Crystal  Symmetry  Case  Theory  Result
Ni3Zn4  P63/m  (0001) surface  DFT-r2SCAN  OH adsorption energy using the regularized-restored SCAN (r²SCAN) functional -0.45 eV; E_ads(Cl) from r2SCAN -1.62 eV; difference in adsorption energy (Cl minus OH) at the r2SCAN level -1.174 eV
(010) orthorhombic perovskite SRO surface  -  -  DFT-r2SCAN  OH adsorption energy using the regularized-restored SCAN (r²SCAN) functional -0.32 eV
Cs4RuO4  C2/m  (20-1) surface  DFT-r2SCAN  OH adsorption energy using the regularized-restored SCAN (r²SCAN) functional -0.58 eV; OOH adsorption energy using the regularized-restored SCAN (r²SCAN) functional 2.33 eV; r2SCAN adsorption energy difference (OH minus OOH) -2.914 eV
Ti₃Ta₂B₆ (titanium tantalum boride)  Cmmm, #65  (131) slab, slab: large  DFT-r2SCAN  OH adsorption energy using the regularized-restored SCAN (r²SCAN) functional -1.699 eV